SevenNet-l3i5 (machine-learned potential) run on Pb₃HfZr₂O₉ (P3m1, No. 156), Sr incorporated on the Pb sublattice (Sr_Pb) (site 3 of 3), 1 of 9 replaced finished: ΔE_sub = -3.86 eV
DFT-PBEsol run on KNaCu2S2 (Imm2) (remark: doubtful: the gap is so narrow that the bands may be inverted) finished: average electron effective mass = 0.10 m_0
DFT-HSE06 run on Ag₂PbMnCl₆ (R-3, No. 148), (10-10)-oriented surface, film thickness 7.7 Å finished: average nearest-neighbor distance = 2.504 Å, film thickness measured between the outermost atomic centers = 6.884 Å, minimum atomic pair distance r_min = 2.332 Å
DFT (LDA) run on KCO2H (Cmcm), (100) surface, 8.8 Å film finished: surface energy σ = 0.51 J/m^2
r2SCAN+D3(BJ) run on ordered NbMoS₃.₅Se₀.₅ (Pm, No. 6), neutral vacant S site (Va_S) (site 1 of 7), 24-atom supercell finished: density of states N(E) averaged over approximately EF ± 0.4 eV = 0.465 states/eV per atom
DFT-HSE06 run on BeCdSe2 (I-42d), neutral Be vacancy, 32-atom cell (remark: doubtful) finished: cell spin magnetic moment = 0.250 μB, highest spin magnetic moment among all atomic sites = 0.047 μB
DFT (LDA) run on In₂SnTeO₈ (Cmmm, No. 65) (remark: doubtful) finished: average high-frequency dielectric constant = 4.689, polarization-averaged long-wavelength refractive index = 2.166
DFT-r2SCAN run on SrPd₂ZnGa (I-4m2, No. 119), neutral vacant Zn site (Va_Zn), 25-atom supercell (remark: doubtful: the cell's symmetry or starting geometry may have kept it from a lower structure) finished: average outward relaxation of the first-neighbor shell around the defect = -0.591 Å, largest displacement magnitude among host-lattice atoms = 0.604 Å
optB88-vdW run on AgNCO (P21/m), Se substituting for N, 1 in 12 finished: cell spin magnetic moment = 1 μB, highest spin magnetic moment among all atomic sites = 0.260 μB
r2SCAN+D3(BJ) run on AsP (R-3m, No. 166) finished: density of states N(E) averaged over approximately EF ± 0.2 eV = 0.101 states/eV per atom
DFT (LDA) run on Ca₂Mg₂CuSe₅ (Imm2, No. 44) finished: density of states N(E) averaged over approximately EF ± 0.4 eV = 0.401 states/eV per atom
WC run on Rb₂K₂LiAgAs₂ (P-1, No. 2) finished: average electron effective mass = 0.24 m_0
vdW-DF3-opt2 run on Ti2V3Si4 (P21/c) finished: theoretical bandgap = 0.00 eV
DFT-r2SCAN run on Mg₂CdTe₃ (Cc, No. 9), Bi incorporated on the Te sublattice (Bi_Te) (site 1 of 3), 1 of 18 replaced finished: cell spin magnetic moment = 1 μB, highest spin magnetic moment among all atomic sites = 0.320 μB
DFT-r2SCAN run on ScRhCuAl (F-43m), (110) surface, 10.9 Å film finished: average nearest-neighbor distance = 2.606 Å, film thickness measured between the outermost atomic centers = 9.054 Å, minimum atomic pair distance r_min = 2.528 Å
DFT-PBEsol run on V₄GaGe (P4/mmm, No. 123) finished: elastic constant C33 = 308.8 GPa, elastic constant C44 = 109.8 GPa, Poisson's ratio νH in the Hill approximation = 0.289, longitudinal sound velocity vl (polycrystalline) = 6.507 km/s, transverse sound velocity vt of the polycrystalline aggregate = 3.547 km/s, Debye temperature derived from elastic moduli = 496.6 K